According to G0W0 with the Wannier-Mott model (from r2SCAN), AgAlSnSe4 in I-4 (remark: with the binding by the Wannier-Mott model) has a theoretical G0W0+BSE optical gap of 2.30 eV and a lowest zero-momentum exciton energy EX (G0W0/BSE) of 2.30 eV. In experiments on AgAlSnSe4 (tetragonal), the band gap is 1.85 eV.

At the G0W0 with the Bethe-Salpeter equation (from r2SCAN) level, Rb3BAs2 in C2/c (remark: estimated for the indirect exciton, with the direct one at 2.46 eV) shows a theoretical G0W0+BSE optical gap of 2.08 eV.

At the G0W0 with the Bethe-Salpeter equation (from r2SCAN) level, CaAl2O4 in C222_1 shows a theoretical G0W0+BSE optical gap of 6.07 eV, a lowest zero-momentum exciton energy EX (G0W0/BSE) of 6.09 eV and a theoretical exciton binding energy included in the optical gap of 0.74 eV.

According to G0W0 with the Bethe-Salpeter equation (from r2SCAN), K2Zr2O5 in Pnna has a theoretical G0W0+BSE optical gap of 5.18 eV, a lowest zero-momentum exciton energy EX (G0W0/BSE) of 5.19 eV and a theoretical exciton binding energy included in the optical gap of 1.16 eV.

According to G0W0 with the Wannier-Mott model (from r2SCAN), chalcopyrite LiInSe2 (remark: with the binding by the Wannier-Mott model) has a theoretical G0W0+BSE optical gap of 3.02 eV and a lowest zero-momentum exciton energy EX (G0W0/BSE) of 3.02 eV. Measurements on LiInSe2 (Pna21) find a band gap of 2.85 eV.

According to G0W0 with the Bethe-Salpeter equation (from r2SCAN), YIn(AsO4)2 in I-4m2 has a theoretical G0W0+BSE optical gap of 4.92 eV, a lowest zero-momentum exciton energy EX (G0W0/BSE) of 4.94 eV and a theoretical exciton binding energy included in the optical gap of 0.40 eV.

According to G0W0 with the Wannier-Mott model (from r2SCAN), PbB2Se4 in I422 (remark: with the binding by the Wannier-Mott model) has a theoretical G0W0+BSE optical gap of 2.91 eV and a lowest zero-momentum exciton energy EX (G0W0/BSE) of 2.97 eV.

According to G0W0 with the Bethe-Salpeter equation (from r2SCAN), scheelite-type SrMoO4 has a theoretical G0W0+BSE optical gap of 4.41 eV, a lowest zero-momentum exciton energy EX (G0W0/BSE) of 4.41 eV and a theoretical exciton binding energy included in the optical gap of 1.81 eV.

According to G0W0 with the Bethe-Salpeter equation (from r2SCAN), KLiTiF6 in Pnma has a theoretical G0W0+BSE optical gap of 5.73 eV, a lowest zero-momentum exciton energy EX (G0W0/BSE) of 5.74 eV and a theoretical exciton binding energy included in the optical gap of 3.61 eV.

At the G0W0 with the Bethe-Salpeter equation (from r2SCAN) level, β-Al2TiO5 in Cmcm (remark: estimated for the indirect exciton, with the direct one at 4.71 eV) shows a theoretical G0W0+BSE optical gap of 4.48 eV.

At the G0W0 with the Wannier-Mott model (from r2SCAN) level, BaCaGe in Pnma (remark: with the binding by the Wannier-Mott model) shows a theoretical G0W0+BSE optical gap of 0.74 eV and a lowest zero-momentum exciton energy EX (G0W0/BSE) of 0.74 eV.

At the G0W0 with the Bethe-Salpeter equation (from r2SCAN) level, SrAl2SiO3N2 in P2_12_12_1 shows a theoretical G0W0+BSE optical gap of 5.83 eV, a lowest zero-momentum exciton energy EX (G0W0/BSE) of 5.83 eV and a theoretical exciton binding energy included in the optical gap of 0.48 eV.

At the G0W0 with the Wannier-Mott model (from r2SCAN) level, CaAlSiH in P3m1 (remark: estimated for the indirect exciton, with the direct one at 1.82 eV, and with the binding by the Wannier-Mott model) shows a theoretical G0W0+BSE optical gap of 1.15 eV.

At the G0W0 with the Bethe-Salpeter equation (from r2SCAN) level, La2O2Te in I4/mmm (remark: estimated for the indirect exciton, with the direct one at 3.68 eV) shows a theoretical G0W0+BSE optical gap of 3.09 eV.

According to G0W0 with the Bethe-Salpeter equation (from r2SCAN), AuGaI4 in P2/c has a theoretical G0W0+BSE optical gap of 2.98 eV, a lowest zero-momentum exciton energy EX (G0W0/BSE) of 2.98 eV and a theoretical exciton binding energy included in the optical gap of 0.42 eV.